Computed values

Formula	Symmetry	System	Method	Calculated direct gap Eg,dir [eV]
InBNAs	R3m	(11-20) surface, 6.9 Å film	DFT (PBEsol)	0.400